Simulation summary

Calculations on orthorhombic Rh2CoCu2Al5 (#38) with DFT (r2SCAN) (remark: doubtful) yield a Hill shear modulus of 71.36 GPa, a Hill Young's modulus E_H of 187.7 GPa, a polycrystalline Poisson's ratio ν (Hill average) of 0.315, a v_L (polycrystal) of 6.226 km s⁻¹, an isotropic aggregate V_S of 3.236 km s⁻¹ and a Debye temperature (elastic) of 460.5 K. With hybrid DFT (HSE06), we obtain for monoclinic Sr2Ni2Sn2N (#12) (remark: doubtful: it includes the strain energy of another functional's geometry) a formation energy from the elements of -0.5 eV per atom. Calculations on Sb substituting for Te in InGaSTe (P-6m2) (1 in 8) with r2SCAN+rVV10 yield a substitution energy E_sub of 1.1 eV. Calculations on trigonal ordered Mg0.5Cd0.25Zn0.25O (11-20) (#156) (5.0 Å thick layer) with hybrid DFT (HSE06) yield a theoretical band gap of 3.1 eV. With vdW-DF2, we obtain for monoclinic ordered In0.5Ga0.25Al0.25P0.5As0.5 (#5) a mean atomic volume of 27 Å³ per atom. Calculations on monoclinic Cd6Zn12Se6AsTe11 (#8) with DFT (r2SCAN) yield a length of lattice vector a of 14.38 Å, a length of lattice vector b of 12.67 Å and a c-axis lattice parameter of 12.31 Å. With DFT (r2SCAN), we obtain for tetragonal Li4UO5 (110) (#87) (18.9 Å thick layer) a theoretical direct band gap of 2.290 eV. Calculations on Lu_Zr in monoclinic AgFeZr2F11 (#12) (1 in every 4 substituted) with MN15 (remark: doubtful) yield a theoretical maximum gap around the Fermi energy of 2.337 eV. With DFT (r2SCAN), we obtain for Cd_In in trigonal Hf2Pd3In (#164) (1 in every 6 substituted) a density of states within about 0.4 eV of the Fermi energy of 0.575 states/eV per atom. With PET-OMat-S (machine-learned potential), we obtain for monoclinic MnCu2Zn6 (010) (#12) (7.6 Å thick layer) (remark: not the ground state) a γ_surf of 1.1 J m-2. Calculations on a (110) film of BaPdGa (about 10 Å thick (on the ordered crystal's own axes), with Sr for the outermost Ba) with DFT (PBEsol) yield a density of states within about 0.2 eV of the Fermi energy of 0.622 states/eV per atom. With MACE-MPA-0 (machine-learned potential), we obtain for a neutral Pd vacancy in Mg2Zr3Pd3 (P63/mcm) (32-atom cell, from the pure elements) an E_form of 2.5 eV. With DFT (r2SCAN), we obtain for triclinic ordered Al0.3In0.1Ga0.6P (#1) a hole effective mass (harmonic mean over directions) of 0.268 m_0 and an In2Ga3P5–Al2Ga3P5 mixing energy (Imm2 endmembers as reference) of 0.633 meV per atom. With DFT (r2SCAN), we obtain for monoclinic Zn7S3TeSe3 (#8) an electron band mass of 0.15 m_0. Calculations on a 2D sheet of monoclinic CaPS3 (#12) (1L) with HSE06+D3(BJ) yield a theoretical band gap of 3.7 eV. With SevenNet-l3i5 (machine-learned potential), we obtain for orthorhombic ordered BaLa3Te1.5S2.5 (#44) a formation energy from the elements of -1.8 eV per atom. Calculations on neutral V_Fe in rhombohedral CaLaFe2O6 (#155) (40 atoms per supercell) with HSEsol yield a net spin magnetic moment per cell of 28 μ_B and a maximum site-projected spin moment of 3.930 μ_B. Calculations on triclinic MnAs2F12 (#2) with r2SCAN+rVV10 (remark: doubtful) yield a hole effective mass (harmonic mean over directions) of 6.554 m_0. With HSEsol, we obtain for rhombohedral InSb2Se (#160) a theoretical band gap of 0.0 eV. Calculations on Zn_In in a sheet of In2Po5 (1 in every 10 substituted) with hybrid DFT (HSE06) (remark: doubtful) yield a net spin magnetic moment per cell of 1 μ_B. Calculations on Te_Se (site 4 of 4) in trigonal ordered Hf0.5Zr0.5SSe (#156) (1 in every 16 substituted) with HSE06+D3(BJ) yield a theoretical maximum gap around the Fermi energy of 0.872 eV and a theoretical highest occupied to lowest unoccupied eigenvalue gap of 0.872 eV. Calculations on neutral Li_Ca (8-fold site) in monoclinic Li4Ca3Si2N6 (#12) (supercell size: 30 atoms, reference: pure elements) with DFT (PBEsol) yield an E_form of 2.4 eV. Calculations on neutral V_Cu in hexagonal Au5Cu (#189) (36 atoms per supercell) with hybrid DFT (HSE06) yield a density of states within about 0.4 eV of the Fermi energy of 0.278 states/eV per atom. Calculations on W_Te in trigonal InSiTe3 (#162) (1 in every 18 substituted) with r2SCAN+rVV10 (remark: doubtful: the moment doesn't fit the electron count, so bands are partly filled on this k-mesh) yield a net spin magnetic moment per cell of 0.997 μ_B and a maximum site-projected spin moment of 0.851 μ_B.